[DFT-LDA] LuFe4P12 (Im-3) (remark: doubtful): density of states within about 0.4 eV of the Fermi level = 0.268 states/eV per atom
[DFT-LDA] CaCeCuO4 (Aem2), +1% biaxial strain in the (001) plane, other dimensions held: density of states within about 0.4 eV of the Fermi level = 0.345 states/eV per atom, energy relative to the unstrained cell = 1.985 meV/atom, mean in-plane stress, positive in tension = 3.155 GPa
[DFT (PBE)] ZrCo₆SiGe₅ (P6mm, hexagonal), at 5 gigapascals: density of states within about 0.4 eV of the Fermi level = 0.703 states/eV per atom
[WC] Sn₈Pd₃Au₅ (P3̄m1, trigonal), +1.5% biaxial (0001) strain at constant perpendicular cell length: density of states within about 0.4 eV of the Fermi level = 0.398 states/eV per atom
[DFT (PBE)] GaMo₄Se₈ (F4̄3m, cubic), -0.8% (001) biaxial strain (remark: doubtful): density of states within about 0.4 eV of the Fermi level = 0.369 states/eV per atom
[TPSS] WSe3 (P6/mmm): density of states within about 0.4 eV of the Fermi level = 0.713 states/eV per atom
[DFT (PBEsol)] Nb3TiO8 (Cmmm): density of states within about 0.4 eV of the Fermi level = 0.532 states/eV per atom
[DFT (PBEsol)] Al₂Ta₃Ti₃C₄ (P3̄m1, trigonal), sheared by +1.5% between the [11̄00] and [0001] axes: density of states within about 0.4 eV of the Fermi level = 0.312 states/eV per atom, energy relative to the unstrained cell = 1.421 meV/atom, shear stress = 2.378 GPa
[DFT (PBE)] Zr₄Hf₂C₃N₃ (C2/m, monoclinic): density of states within about 0.4 eV of the Fermi level = 0.250 states/eV per atom
[LAK] Zn₉Co₂K (P6/mmm, hexagonal): density of states within about 0.4 eV of the Fermi level = 0.506 states/eV per atom
[DFT (PBEsol)] PbAg₂Te₃ (Cc, monoclinic): density of states within about 0.4 eV of the Fermi level = 0.489 states/eV per atom
[DFT (PBEsol)] SnInTa₂S₄ (P6̄m2, hexagonal), uniaxial strain ∥ [0001]: +1.5%: density of states within about 0.4 eV of the Fermi level = 0.355 states/eV per atom, energy relative to the unstrained cell = 2.084 meV/atom, uniaxial stress, positive in tension = 2.148 GPa
[DFT (PBE)] ordered Ta₀.₃₇₅Nb₀.₆₂₅N (P3m1, trigonal): density of states within about 0.4 eV of the Fermi level = 0.102 states/eV per atom
[DFT-LDA] Mo₃Ta₃C₄ (P3m1, trigonal), -0.8% (0001) biaxial strain: density of states within about 0.4 eV of the Fermi level = 0.479 states/eV per atom
[DFT (PBEsol)] Nb₅ZrCN₅ (P3m1, trigonal), at 8 gigapascals: density of states within about 0.4 eV of the Fermi level = 0.400 states/eV per atom
[DFT-LDA] silicon(IV) selenide (SiSe₂) (Pa3̄, cubic): density of states within about 0.4 eV of the Fermi level = 0.400 states/eV per atom, energy relative to the Ibam structure = 291.4 meV/atom